DFT results

At the HSE06 ΔSCF on r2SCAN geometries level, an O atom (neighbours Zn at 1.91 Å (which has 2 O), Zn at 2.00 Å (4 O), Zn at 2.09 Å (4 O), In at 2.24 Å (6 O); 2.84 Å from the defect) at an O vacancy (charge 0; the missing O was bonded to 1 In and 3 Zn; nearest metals Zn at 1.3 Å, Zn at 1.5 Å, Zn at 2.1 Å, In at 2.6 Å and In at 3.4 Å) in amorphous In-Zn oxide (In:Zn = 1:5) (remark: not checked against measurements; a learned potential made the glass; includes a lasting rearrangement of the glass) shows an oxygen 1s core-level binding energy minus its mean value in the film without defects of 0.18 eV. According to r2SCAN ΔSCF on HSE06 geometries, an O atom (bonded to 2 Hf at 2.12 to 2.20 Å and 2 Zr at 2.15 to 2.21 Å; 2.4 Å from the defect's centre; 5.2 Å into the orthorhombic Hf0.5Zr0.5O2 from the interface) at an O vacancy (charge -2; 5.9 Å into the orthorhombic Hf0.5Zr0.5O2 from the interface) in a stack of o-Hf0.5Zr0.5O2(100) on a-SiO2 (remark: atoms' shifts narrowly missed their lab check; one small model of the interface; the alloy is an ordered stand-in) has an oxygen 1s binding-energy shift relative to the mean line inside defect-free orthorhombic Hf0.5Zr0.5O2 of -0.03 eV.